{"formula": "Ba-Hg-In compound BaHgIn3", "sg": "No. 107", "xc": "r²SCAN", "reflectivity at 450 nm [%]": 62, "reflectivity at 550 nm [%]": 57, "reflectivity at 633 nm [%]": 57, "reflectivity at 650 nm [%]": 58}
{"formula": "Sr-Au-Bi compound SrAu2Bi", "sg": "No. 225", "xc": "r²SCAN+rVV10", "reflectivity at 450 nm [%]": 55, "reflectivity at 550 nm [%]": 55, "reflectivity at 633 nm [%]": 69, "reflectivity at 650 nm [%]": 71}
{"formula": "Sc-Ti-Zn compound ScTiZn2", "sg": "No. 123", "xc": "r²SCAN", "reflectivity at 450 nm [%]": 50, "reflectivity at 550 nm [%]": 50, "reflectivity at 633 nm [%]": 51, "reflectivity at 650 nm [%]": 50}
{"formula": "PuPt3", "sg": "Pm-3m", "xc": "r²SCAN", "reflectivity at 450 nm [%]": 58, "reflectivity at 550 nm [%]": 58, "reflectivity at 633 nm [%]": 55, "reflectivity at 650 nm [%]": 54}
{"formula": "Zr-Pd-Zn compound ZrPdZn", "sg": "No. 63", "xc": "r²SCAN", "reflectivity at 450 nm [%]": 50, "reflectivity at 550 nm [%]": 48, "reflectivity at 633 nm [%]": 55, "reflectivity at 650 nm [%]": 55}
{"formula": "ScNi2B2C", "sg": "I4/mmm", "xc": "r²SCAN", "reflectivity at 450 nm [%]": 46, "reflectivity at 550 nm [%]": 49, "reflectivity at 633 nm [%]": 53, "reflectivity at 650 nm [%]": 54}
{"formula": "Ti-Cu-Zn-In compound TiCuZnIn", "sg": "No. 47", "xc": "r²SCAN", "reflectivity at 450 nm [%]": 43, "reflectivity at 550 nm [%]": 39, "reflectivity at 633 nm [%]": 47, "reflectivity at 650 nm [%]": 49}
{"formula": "Ca-Mg-Ga compound CaMgGa3", "sg": "No. 119", "xc": "r²SCAN", "reflectivity at 450 nm [%]": 59, "reflectivity at 550 nm [%]": 59, "reflectivity at 633 nm [%]": 57, "reflectivity at 650 nm [%]": 57}
{"formula": "Hf", "sg": "Fm-3m", "xc": "r²SCAN", "reflectivity at 450 nm [%]": 42, "reflectivity at 550 nm [%]": 49, "reflectivity at 633 nm [%]": 61, "reflectivity at 650 nm [%]": 62}
{"formula": "AcZrAsO2", "sg": "Cmcm", "xc": "r²SCAN", "reflectivity at 450 nm [%]": 25, "reflectivity at 550 nm [%]": 25, "reflectivity at 633 nm [%]": 25, "reflectivity at 650 nm [%]": 26}
{"formula": "SrPd4Ge", "sg": "C2/m", "xc": "r²SCAN", "reflectivity at 450 nm [%]": 48, "reflectivity at 550 nm [%]": 51, "reflectivity at 633 nm [%]": 54, "reflectivity at 650 nm [%]": 56}
{"formula": "Ca2IrSi2 (calcium iridium silicide)", "sg": "No. 127", "xc": "r²SCAN", "reflectivity at 450 nm [%]": 39, "reflectivity at 550 nm [%]": 42, "reflectivity at 633 nm [%]": 38, "reflectivity at 650 nm [%]": 38}